{"compound": "BaSiP2O8", "space_group": "C2/m", "system": "-3% uniaxial strain along [010]", "method": "r²SCAN", "frequency of the lowest Γ-point optical mode (negative values denote imaginary frequencies) [cm^-1]": 48.78, "orientationally averaged electronic relative permittivity εr,∞": 2.712, "n∞ (orientational average)": 1.647}